First-principles data

## Zr3Ti2N5(010) (space group Immm), film 6.7 angstroms in thickness
DFT-HSE06 results
remark: doubtful: it includes the strain energy of another functional's geometry
E_surf: 1.38 J m-2